First-principles data

PBEsol on HSE06 geometries run on beta-Ga2O3 (C2/m, No. 12), Fe_{Ga}-Zr_{Ga}, charge +1, spin 5/2, on the Ga site with 6 O at a mean 2.00 Å and the Ga site with 6 O at a mean 2.00 Å, about C1 symmetry, nucleus: O with 2 Ga at 1.84 to 1.95 Å and 1 Fe at 1.92 Å, 1.92 Å from the atom with the most spin finished: isotropic ¹⁷O hyperfine coupling a = -13.7 MHz, axial ¹⁷O hyperfine coupling b (A∥ = a + 2b) = -2.16 MHz, quadrupole coupling eQVzz/h of ¹⁷O = 3.71 MHz, net spin on the atom (in its Voronoi cell) = 0.203 electrons
DFT-HSE06 run on wurtzite ZnO (P63mc), Cu on Zn's site next to Si on Zn's site, charge +2, spin 1/2, about C1 symmetry, nucleus: O with 1 Cu at 1.89 Å and 3 Zn at 1.95 to 2.03 Å, 1.89 Å from the atom with the most spin finished: isotropic ¹⁷O hyperfine coupling a = -13.6 MHz, axial ¹⁷O hyperfine coupling b (A∥ = a + 2b) = -10.9 MHz, quadrupole coupling eQVzz/h of ¹⁷O = -0.87 MHz, field-gradient asymmetry η = 0.62, net spin on the atom (in its Voronoi cell) = 0.059 electrons, net s spin on the atom (in its PAW sphere) = 0.002 electrons
r2SCAN on HSE06 geometries run on HfZrO4 (Pc, No. 7), C_{O}-Sc_{Hf}, polar orthorhombic phase, Hf and Zr in alternate (001) planes, charge 0, spin 1/2, on the O site with 2 Hf and 1 Zr at a mean 2.11 Å, about C1 symmetry, nucleus: O with 2 Hf at 2.10 to 2.22 Å and 2 Zr at 2.12 to 2.34 Å, 4.64 Å from the atom with the most spin (remark: this charge is never the stable one; in a test radical the isotropic part was over 25% off the all-electron value) finished: isotropic ¹⁷O hyperfine coupling a = -7.05 MHz, axial ¹⁷O hyperfine coupling b (A∥ = a + 2b) = -1.52 MHz
DD-PBE0 on HSE06 geometries run on monoclinic ZrO2 (P21/c), Hf on Zr's site next to La on Zr's site, charge 0, spin 1/2, about C1 symmetry, nucleus: O with 3 Zr at 2.06 to 2.16 Å, 4.96 Å from the atom with the most spin (remark: a lower, rearranged state exists) finished: isotropic ¹⁷O hyperfine coupling a = -1.86 MHz, axial ¹⁷O hyperfine coupling b (A∥ = a + 2b) = -2.56 MHz, quadrupole coupling eQVzz/h of ¹⁷O = -0.65 MHz, net spin on the atom (in its Voronoi cell) = 0.014 electrons
r2SCAN on HSE06 geometries run on alpha-quartz GeO2, F_{O}-F_{O}, charge +1, spin 1/2, about C1 symmetry, nucleus: O with 2 Ge at 1.73 to 1.74 Å, 1.73 Å from the atom with the most spin (remark: this charge is never the stable one; in a test radical the isotropic part was over 25% off the all-electron value) finished: isotropic ¹⁷O hyperfine coupling a = -135 MHz, axial ¹⁷O hyperfine coupling b (A∥ = a + 2b) = -10.4 MHz
DFT-HSE06 run on monoclinic HfO2 (P21/c, No. 14), C_{O}-Ca_{Hf}, charge -1, spin 1/2, on the O site with 3 Hf at a mean 2.08 Å, about C1 symmetry, nucleus: O with 3 Hf at 2.04 to 2.14 Å, 2.72 Å from the atom with the most spin finished: isotropic ¹⁷O hyperfine coupling a = -9.64 MHz, axial ¹⁷O hyperfine coupling b (A∥ = a + 2b) = -4.14 MHz, net spin on the atom (in its Voronoi cell) = 0.032 electrons, net s spin on the atom (in its PAW sphere) = 0.001 electrons, net p spin on the atom (in its PAW sphere) = 0.019 electrons
DD-PBE0 on HSE06 geometries run on hexagonal La2O3, Hf_{La}-H_{i}, charge -1, spin 1/2, about Cs symmetry, nucleus: O with 4 La at 2.32 to 2.41 Å, 2.41 Å from the atom with the most spin, mean of 2 alike (remark: a lower, rearranged state exists; the cell is far too small for this state) finished: isotropic ¹⁷O hyperfine coupling a = -2.56 MHz, axial ¹⁷O hyperfine coupling b (A∥ = a + 2b) = -4.27 MHz, quadrupole coupling eQVzz/h of ¹⁷O = 0.98 MHz, net spin on the atom (in its Voronoi cell) = 0.080 electrons
DD-PBE0 on HSE06 geometries run on anatase (TiO2), Y_{Ti}-H_{i}, charge +1, spin 1/2, about Cs symmetry, nucleus: O with 2 Ti at 2.13 Å and 1 Y at 2.34 Å, with the most spin (remark: a lower, rearranged state exists) finished: isotropic ¹⁷O hyperfine coupling a = -41.5 MHz, axial ¹⁷O hyperfine coupling b (A∥ = a + 2b) = -126 MHz, quadrupole coupling eQVzz/h of ¹⁷O = -14.1 MHz, net spin on the atom (in its Voronoi cell) = 0.864 electrons